At the HSEsol level, the (11-20) facet of TiZnGa [#187] (thickness t = 12.5 Å) (remark: doubtful: it includes the strain energy of another functional's geometry) shows a surface energy γ of 1.7 J/m².
At the r2SCAN+SOC level, the (110) surface of CuPtSb [F-43m] (6.4 Å film) (remark: doubtful: it includes the strain energy of another functional's geometry) shows a surface energy γ of 0.9 J/m².
According to PBEsol, the (10-10) facet of Mg3La3Pt2Pd [#189] (thickness t = 19.8 Å) has a surface energy γ of 1.1 J/m².
According to PET-OMat-S (machine-learned potential), the (11-20) facet of K2PdNiH6 [#164] (thickness t = 8.4 Å) has a surface energy γ of 0.3 J/m².
At the LDA level, the (101) surface of TaRh [P4/mmm] (13.7 Å film) (remark: doubtful: it includes the strain energy of another functional's geometry) shows a surface energy γ of 2.8 J/m².
At the HSE12s level, the (110) facet of HfSnS3Se [#44] (thickness t = 5.2 Å) (remark: doubtful: it includes the strain energy of another functional's geometry) shows a surface energy γ of 0.4 J/m².
According to SevenNet-0 (machine-learned potential), the (100) facet of SrAg5In [#119] (thickness t = 7.2 Å) has a surface energy γ of 0.7 J/m².
According to EAM (force field), the (110) facet of MgAg2Cu [#225] (thickness t = 4.4 Å) has a surface energy γ of 0.7 J/m².
According to LDA, the (010) surface of NiV2S4 [C2/m] (6.3 Å film) (remark: doubtful: it includes the strain energy of another functional's geometry) has a surface energy γ of 1.0 J/m².
According to HSE06, the (11-20) surface of Ba2Pt6GaAs [R-3m] (13.4 Å film) (remark: doubtful: it includes the strain energy of another functional's geometry) has a surface energy γ of 0.9 J/m².
According to HSE06, the (100) surface of MgPtGa3 [I4mm] (5.7 Å film) (remark: doubtful: it includes the strain energy of another functional's geometry) has a surface energy γ of 1.0 J/m².
At the SevenNet-l3i5 (machine-learned potential) level, the (010) facet of CuBSe2 [#33] (thickness t = 7.3 Å) shows a surface energy γ of 0.2 J/m².
According to r²SCAN, the (0001) facet of TiTa6Nb2 [#164] (thickness t = 17.0 Å) has a surface energy γ of 2.8 J/m².
According to PBEsol, the (001) facet of RhPt2Pd8 [#12] (thickness t = 11.8 Å) has a surface energy γ of 2.2 J/m².
According to MEAM (force field), the (10-10) facet of TiV2 [#194] (thickness t = 4.3 Å) has a surface energy γ of 2.8 J/m².
At the PET-OMat-S (machine-learned potential) level, the (010) facet of HfCo6Ga5 [#65] (thickness t = 12.2 Å) shows a surface energy γ of 1.4 J/m².
According to HSE06, the (11-20) facet of InAl3P3Sb [#160] (thickness t = 8.1 Å) has a surface energy γ of 0.7 J/m².
At the PET-OMat-S (machine-learned potential) level, the (11-20) facet of B5SbAs4 [#160] (thickness t = 5.2 Å) shows a surface energy γ of 1.3 J/m².
According to HSE06, the (100) facet of Au4Sn2Bi3 [#12] (thickness t = 11.8 Å) (remark: doubtful: it includes the strain energy of another functional's geometry) has a surface energy γ of 0.3 J/m².
At the PET-OMat-S (machine-learned potential) level, the (101) facet of SrLa3Zn2 [#123] (thickness t = 14.5 Å) shows a surface energy γ of 0.6 J/m².
According to HSE06, the (11-20) facet of Mg4ZnSe5 [#160] (thickness t = 4.1 Å) has a surface energy γ of 0.4 J/m².
At the r²SCAN level, the (110) surface of RhPt4 [I4/m] (8.7 Å film) shows a surface energy γ of 2.2 J/m².
At the MACE-MPA-0 (machine-learned potential) level, the (101) facet of La2Sb [#129] (thickness t = 8.2 Å) shows a surface energy γ of 0.8 J/m².
According to PBEsol, the (010) facet of double perovskite Ca2FeOsO6 (thickness t = 11.0 Å) (remark: doubtful) has a surface energy γ of 1.3 J/m².
According to r2SCAN+rVV10, the (101) facet of Rh5Ni4 [#139] (thickness t = 13.2 Å) (remark: doubtful: it includes the strain energy of another functional's geometry) has a surface energy γ of 2.8 J/m².
At the PBEsol level, the (110) facet of HfPdCu [#123] (thickness t = 4.7 Å) shows a surface energy γ of 1.7 J/m².
At the PBEsol level, the (010) surface of TiCoAs [Pnma] (7.3 Å film) shows a surface energy γ of 2.4 J/m².
At the r2SCAN+SOC level, the (100) facet of BaPdInSn2 [#107] (thickness t = 9.7 Å) (remark: doubtful: it includes the strain energy of another functional's geometry) shows a surface energy γ of 0.7 J/m².
At the MACE-MPA-0 (machine-learned potential) level, the (001) facet of Ti2CrCN2 [#71] (thickness t = 13.3 Å) shows a surface energy γ of 2.6 J/m².
According to SOGGA, the (001) facet of AlSiP3 [#62] (thickness t = 12.1 Å) has a surface energy γ of 0.9 J/m².
At the SevenNet-l3i5 (machine-learned potential) level, the (110) facet of RhPdZnGa [#99] (thickness t = 6.4 Å) shows a surface energy γ of 1.2 J/m².
At the PBEsol level, the (010) facet of KTlCu2Cl4 [#23] (thickness t = 14.7 Å) shows a surface energy γ of 0.2 J/m².